First-principles data

r²SCAN run on Pr2Mn3CoGe4 in #115 (remark: 4f levels left out) finished: calculated band gap = 0.00 eV
r²SCAN run on YCo3 in Cmcm finished: calculated band gap = 0.00 eV
HSE run on Cd2SiTe4 in #121 finished: calculated band gap = 2.35 eV
HSE run on BaPtI6 in #15 finished: calculated band gap = 1.59 eV
r²SCAN run on CdV2O4 in #227 finished: calculated band gap = 0.52 eV
r²SCAN run on Pb2ZrTiO6 in #99 finished: calculated band gap = 2.81 eV
DD-r2SCANH with spin-orbit coupling run on ilmenite-type MgSnO3 in #148 finished: calculated band gap = 5.94 eV; vs experiment: MgSnO3 (phase not stated): optical gap 3.38 eV (film, direct allowed, spray-deposited from 1:1 Mg:Sn solution, annealed at 500 C, Tauc plot)
HSE run on In2O3 in Ima2 finished: calculated band gap = 1.87 eV; vs experiment: In2O3 (cubic, Ia-3): band gap 2.6 eV (indirect, forbidden)
r²SCAN run on Y2OsGa3 in P63/mmc finished: calculated band gap = 0.00 eV
evGW0 run on BaTiN2 in #129 finished: calculated band gap = 2.01 eV
HSE run on CaAl2O4 in #11 finished: calculated band gap = 6.91 eV
r2SCANh run on ScInS2 in #194 finished: calculated band gap = 1.08 eV
evGW0 run on H2S5 in #15 finished: calculated band gap = 4.81 eV
HSE run on RbSrBr3 in Imma finished: calculated band gap = 5.57 eV
HSE run on Gd2SCl4 in #15 finished: calculated band gap = 4.68 eV
HSE run on MgGeTeO6 in #163 finished: calculated band gap = 4.73 eV